At the r2SCAN+rVV10 level, an orthorhombic Ag3TaTe2Se2(110) slab in Cmm2 (terminated by half a layer of Ag over Te) shows a theoretical band gap energy at the crystal face of 1.28 eV. At the r2SCAN+rVV10 level, a tetragonal Pb3SnTe4(111) slab in P4/mmm (terminated by half a layer of SnTe over PbTe) shows a theoretical band gap energy at the crystal face of 0.51 eV. According to r2SCAN+rVV10, the (100) surface of Mg2CdZn2Se5 in Imm2 (ending in Mg2CdZn2Se5 over Mg2CdZn2Se5) has a theoretical band gap energy at the crystal face of 1.95 eV. At the r2SCAN+rVV10 level, a tetragonal In3GaSb4(001) slab in I-42m (terminated by half a layer of In over 2 Sb) shows a theoretical band gap energy at the crystal face of 0.16 eV. According to r2SCAN+rVV10, a hexagonal K6HgSe4(10-10) slab in P6_3mc (terminated by K over 2 K) has a theoretical band gap energy at the crystal face of 1.70 eV. According to r2SCAN+U, a monoclinic Mn2Nb2O7(021) slab in C2/m (terminated by O over O) has a theoretical band gap energy at the crystal face of 2.05 eV. At the r²SCAN level, a rhombohedral YScN2(10-17) slab in R-3m (terminated by half a layer of Sc over N) shows a theoretical band gap energy at the crystal face of 0.41 eV. At the r2SCAN+rVV10 level, the (100) surface of KC6HO4Cl2·2H2O in P21/c (ending in half a plane of H over O) shows a theoretical band gap energy at the crystal face of 1.55 eV. According to r²SCAN, the (001) surface of ZnMoO4 in P2/c (ending in O over O and ZnMo) has a theoretical band gap energy at the crystal face of 2.53 eV. At the r²SCAN level, the (110) surface of NaAlO2 in Pna21 (ending in NaO over Na) shows a theoretical band gap energy at the crystal face of 2.85 eV. At the r2SCAN+U level, an orthorhombic La3CoO6(110) slab in Cmc2_1 (terminated by O over La, O and Co) shows a theoretical band gap energy at the crystal face of 1.84 eV. According to r2SCAN+rVV10, the (001) surface of C9H11Cd2NO13 in P-1 (ending in half a plane of H over H2O) has a theoretical band gap energy at the crystal face of 3.28 eV. At the r2SCAN+rVV10 level, an orthorhombic CsCu2Br3(131) slab in Cmcm (terminated by Cu over Br) shows a theoretical band gap energy at the crystal face of 1.88 eV. At the r²SCAN level, a trigonal Ba3CaBi2O9(0001) slab in P-3m1 (terminated by half a layer of Ca over Ba) shows a theoretical band gap energy at the crystal face of 0.54 eV. According to r²SCAN, a monoclinic Na2PdF4(100) slab in P2_1/c (terminated by Na over 2 F) has a theoretical band gap energy at the crystal face of 1.75 eV. At the r2SCAN+rVV10 level, a monoclinic Sr3Ga2As4(10-1) slab in C2/c (terminated by Ga over As) shows a theoretical band gap energy at the crystal face of 1.07 eV. At the r2SCAN+rVV10 level, a monoclinic BaSn2O2(OH)2(100) slab in P2_1/m (terminated by O over H) shows a theoretical band gap energy at the crystal face of 2.20 eV. According to r²SCAN, an orthorhombic Mg3Nb2O8(010) slab in Cmce (terminated by O over MgNb) has a theoretical band gap energy at the crystal face of 4.13 eV. At the r²SCAN level, a marcasite ferrous disulfide(010) slab in Pnnm (terminated by S over Fe) shows a theoretical band gap energy at the crystal face of 0.56 eV. According to r2SCAN+rVV10, an orthorhombic copper metagermanate(001) slab in Pmma (terminated by O over Ge and 2 O) has a theoretical band gap energy at the crystal face of 1.65 eV. According to r2SCAN+rVV10, a trigonal Na3InCl6(10-11) slab in P-31c (terminated by Cl over Na) has a theoretical band gap energy at the crystal face of 3.94 eV. According to r²SCAN, a monoclinic Sr2Ir(OH)8(100) slab in P2_1/c (terminated by H (out of OH) over O, H, O (out of OH) and Sr) has a theoretical band gap energy at the crystal face of 0.75 eV. According to r²SCAN, the (20-1) surface of Ga4SnO8 in C2/m (ending in O over Ga) has a theoretical band gap energy at the crystal face of 1.97 eV. At the r²SCAN level, a tetragonal Ba3Ti2O7(001) slab in I4/mmm (terminated by BaO over TiO2) shows a theoretical band gap energy at the crystal face of 2.31 eV.